{"compound": "Si substituting for W at the (114)[1-10] symmetric tilt grain boundary in C11b WSi2", "system": "one antisite atom per 0.82 nm²", "method": "r²SCAN", "remark": "not checked against measurements; the antisite atom relaxes over 1 Å off that site", "solute segregation energy to the energetically preferred site from a substitutional site in bulk WSi2 (negative if bound) [eV]": -3.03}